Simulation summary

zinc oxide, oxygen divacancy (VO–VO), charge +1, spin 1/2, about C1 symmetry, nucleus: Zn with 3 O at 1.93 to 1.94 Å, 3.35 Å from the atom with the most spin
functional: HSE06
remark: this charge is never the stable one; the isotropic part lacks core polarization
isotropic hyperfine coupling constant of ⁶⁷Zn: 70.7 MHz
b(⁶⁷Zn) (hyperfine convention A∥ = a + 2b): 5.37 MHz